First-principles data

Co substituting for Ni at the NiAl(110)/Si-terminated 3C-SiC(111) coincidence interface, areal solute density 1/1.16 nm⁻², commensurate 10:14 surface cells, θ = 10.9°, ε(SiC) = 1.4%, -0.6% by RPBE (remark: the same calculation in r2SCAN missed its lab check; an idealized interface, with no sites tried inside the SiC) -> change in ideal work of separation per segregant atom, Rice-Wang thermodynamic model, segregant on the NiAl fracture surface (negative if embrittling) 0.19 eV
interfacial Pd at coincident Mo(110)/TiN(001), areal solute density 1/0.84 nm⁻², commensurate 12:10 surface cells, θ = 26.2°, ε(TiN) = -1.9%, -4.1% by DFT (r2SCAN) (remark: this method missed its lab check; an idealized interface, with no sites tried inside the TiN; the fracture surfaces are metastable) -> change in Griffith work of interfacial separation per solute atom (Rice-Wang, negative if embrittling), solute on the molybdenum fracture surface -0.72 eV, ΔW$_{sep}$ (solute on the Mo fracture surface) -0.14 J/m2
Zn substituting for Al at the Σ3 (111)[1-10] symmetric tilt grain boundary in CsCl-type IrAl, one solute atom per 0.62 nm² by DFT (r2SCAN) (remark: not checked against measurements; the fracture surfaces are metastable) -> Rice-Wang strengthening energy per solute atom (positive = strengthening, negative = embrittling), solute in its most stable site on either fracture surface 0.07 eV, change in the Griffith work of interfacial separation due to the solute (most stable site on either fracture surface) 0.02 J/m2, fracture-surface segregation energy, lowest over the sites of both surfaces, relative to substitutional solute in bulk IrAl (negative = attractive) 0.32 eV
interfacial Cr in the Rh(111)/Ti-TiN(111) coincidence interface (Ti-terminated TiN), areal solute density 1/1.00 nm⁻², commensurate 16:13 surface cells, θ = 13.9°, ε(TiN) = -0.4%, -0.4% by DFT (r2SCAN) (remark: this method missed its lab check; an idealized interface, with no sites tried inside the TiN; the conductor would break within itself first) -> change in Griffith work of interfacial separation per solute atom (Rice-Wang, negative if embrittling), solute on the rhodium fracture surface -0.38 eV, ΔW$_{sep}$ (solute on the Rh fracture surface) -0.06 J/m2